First-principles data

With DFT-r2SCAN, we obtain for the (100) surface of TaNbC2 (space group P4/nmm) (4.7 Å film) a work function of 4.05 eV.

With DFT-PBEsol, we obtain for a (110) surface slab of MgTiZn2 (~9 Å thick) a work function of 4.42 eV.

With HISS, we obtain for a CaNbO3(11-20) slab (space group R3c) (8.3 Å thick) a work function of 3.23 eV.

With r2SCAN+SOC, we obtain for a neutral selenium vacancy (site 2 of 5) in a sheet of NbMo4SSe9 (periodic cell with 30 atoms) (remark: doubtful) a work function of 5.50 eV.